At the DFT-HSE06 level, the (100) face of ordered In₂S₁.₅Se₁.₅ in C2 (9.8 Å thick) shows a calculated smallest direct gap of 1.581 eV.
At the HSEsol level, the (100) face of GaNSr in P4/nmm (3.8 Å thick) shows a calculated smallest direct gap of 1.339 eV.
According to N12, the (100) face of Br₅InNa₄ in I4/m (14.4 Å thick) has a calculated smallest direct gap of 2.558 eV.
At the HISS+SOC level, CsFH₂Na₂ in Immm shows a calculated smallest direct gap of 4.496 eV and a hole conductivity effective mass (directional harmonic mean) of 1.000 m_e.
At the DFT (LDA) level, the (100) face of Ag₂HgI₂S in Cmc2₁ (13.6 Å thick) shows a calculated smallest direct gap of 1.496 eV.
According to HSE12, the (010) surface of Cd3S2Se in Fdd2 (6.3 Å film) has a calculated smallest direct gap of 2.920 eV.
At the HSEsol level, the (001) face of BiClF₂ in Cmcm (14.3 Å thick) shows a calculated smallest direct gap of 4.504 eV.
At the HSE12s level, Ga₃In₅Se₄Te₄ in Cm shows a calculated smallest direct gap of 0.895 eV and a hole conductivity effective mass (directional harmonic mean) of 0.342 m_e.
According to HSE06+D3(BJ), Mo₃S₄Se₆W₂ in Cm (remark: doubtful: the k-points may have missed a band edge, or a crossing of bands) has a calculated smallest direct gap of 2.063 eV.
At the HISS level, the (010) face of CdO₃SnZn in P2₁/m (6.6 Å thick) (remark: doubtful) shows a calculated smallest direct gap of 2.409 eV.
At the DFT-HSE06 level, the (001) surface of β-PbO2 in P42/mnm (6.8 Å film) shows a calculated smallest direct gap of 1.274 eV.
According to DFT-HSE06, a slab cut parallel to the (100) plane of BaN₂Zr (~10 Å thick, outermost Ba replaced by Pb) has a calculated smallest direct gap of 2.254 eV.